Crystal & Space group & Method & Conduction-band effective mass [mₑ] \\
\hline
Ba$_{3}$CeTiS$_{6}$ & R$\bar{3}$c & r2SCAN+rVV10 & 3.10 \\